HSE06 ΔSCF on r²SCAN+rVV10 geometries predicts that an O atom (in C9H17HfN2O3; bonded to C and O) of the adsorbed product of the step O-Hf(C5H5)(NMe2)2* + O3 → O-Hf(NMe2)2(C5H5O3)* (earlier: HfCp(NMe2)3 binds at O-H and loses NMe2 as HNMe2) on silanol-terminated SiO2 (α-cristobalite, (101) face) with 4.9 single ≡Si–OH sites per nm² (adsorbed at a surface density of 0.61 × 10¹⁴ per cm²) (remark: its lab check passed, but had no case like this; the product may have lower forms; less sure, as electrons probably drifted into a level that the hole pulls down) has a core-level O 1s binding energy (from the vacuum level of the adsorbate-free surface, calibrated to one measured line) of 539.07 eV and a core-level O 1s binding-energy shift (relative to the substrate's own line) of 1.12 eV.